DFT results

r2SCAN+rVV10 gives C12H20N2O6 [P-1] a convex hull distance ΔE_hull of 111 meV/atom, a crystal binding energy relative to isolated atoms of 4.61 eV/atom and a density ρ of 1.49 g/cm3.

r2SCAN gives Co1 Fe4 Ge2 [R-3m] a ħω_p (intraband, unscreened) of 5.46 eV, a lowest principal unscreened plasma frequency of 4.85 eV, a Q_LSP (−ε′/ε″) at 633 nm of 0.07, an absorptance averaged over the solar spectrum in the opaque limit of 41 %, a visible transmittance T_vis at a film thickness of 10 nm of 23 % and a mean imaginary part of the interband dielectric function from 800 to 2500 nm of 23.

r2SCAN+U+rVV10 gives MnBC5O5Cl2 [Fdd2] a magnitude of CQ(B) of 2.85 MHz, a highest-frequency B NQR line of 1.50 MHz, a principal component of the electric field gradient at the chlorine site of 18.9 ×10²¹ V/m², an electric field gradient asymmetry η at the chlorine nucleus of 0.63, a magnitude of CQ(Cl) of 37.3 MHz and a highest-frequency Cl NQR line of 19.9 MHz.

r2SCAN predicts that Al2 Co1 Ti8 [Immm] has an average partial charge on titanium by Bader partitioning of 0.66 e, an average partial charge on cobalt by Bader partitioning of -2.37 e and an average partial charge on aluminum by Bader partitioning of -1.46 e.

r2SCAN gives Ca2 Cu2 Mg1 [C2/c] an enthalpy of formation of -0.10 eV/atom.

r2SCAN+rVV10 gives As1 Sb1 Te3 [C2/m] an electron DOS mass mde of 0.61 m0, an effective density of states for electrons at T = 300 K of 1.2e+19 cm⁻³, an energy difference between the first and second conduction bands of 0.11 eV, a hole effective mass of 0.22 m0, a density of states effective mass of holes of 0.39 m0 and a hole effective density of states (Nv) at 300 K of 6.2e+18 cm⁻³.

r2SCAN gives Ag2 Np1 O6 Pb2 [C2/m] a closest Np–O contact distance of 1.84 Å, a closest Ag–O contact distance of 2.06 Å and a closest Pb–O contact distance of 2.34 Å.

r2SCAN+rVV10 predicts that C8H5NiS5 [P21] has an average partial charge on nickel by Bader partitioning of 0.68 e, an average partial charge on carbon by Bader partitioning of -0.25 e, an average partial charge on hydrogen by Bader partitioning of 0.11 e and an average partial charge on sulfur by Bader partitioning of 0.16 e.

r2SCAN+rVV10 shifted to the HSE06 gap gives Ca1 K2 P2 Yb1 [P-4m2] a RI at 589 nm (polarization ⊥ c) of 2.67 and a refractive index along the c axis at 589 nm of 2.45.

r2SCAN gives Ca3Ni2Cu2P4 [P-3m1] (remark: metallic, and in good metals electrons carry most of the heat) a Pugh ratio (K/G) of 1.63, a P-wave velocity VP of 6.21 km/s, a transverse sound velocity of 3.60 km/s, a vm of 4.00 km/s, a Debye temperature (ΘD) of 460 K and a theoretical minimum κL of 1.1 W m⁻¹ K⁻¹.

r2SCAN+rVV10 predicts that K4 Sb3 [Cmcm] has a shortest Sb–Sb distance of 2.79 Å and a closest K–Sb contact distance of 3.52 Å.

r2SCAN predicts that the 119Sn Mössbauer spectrum of Ga1 S2 Sn1 [I4/mcm] has a Sn isomer shift δ (vs. CaSnO3 or SnO2) of 3.52 mm/s, a Sn Mössbauer ΔEQ of 3.34 mm/s, a principal component of the electric field gradient at the tin site of -40.3 ×10²¹ V/m² and an electric field gradient asymmetry η at the tin nucleus of 0.00.